DFT results

Task: estimate the DFT-PBEsol result for Cs2GaScO4 [P2/m] (remark: without LO-TO splitting).
Answer: ω_max(Γ) 512 cm⁻¹

Task: estimate the DFT-r2SCAN result for AgGa₃As₂Se₂ [#115] ((110) plane strained biaxially by +2.4%, remaining dimensions unchanged) (remark: without LO-TO splitting).
Answer: ω_max(Γ) 266 cm⁻¹